| Formula | Method | Remark | Width (standard deviation) of the distribution over sites of V_O filling energies (from half a molecule of N2, charge going from 0 to -1, EF = E_CBM) [eV] | Width (standard deviation) of the distribution over sites of V_O filling energies (from half a molecule of N2, charge going from +2 to -1, EF = E_CBM) [eV] |
|---|---|---|---|---|
| nitrogen-on-oxygen substitutional defect in InGaZnO4 (amorphous, low density, 5.24 g/cm³) | HSE06 (relaxed in HSE06) | a learned potential made the glass; not checked against measurements, and a related check on crystals missed | 0.54 | 0.56 |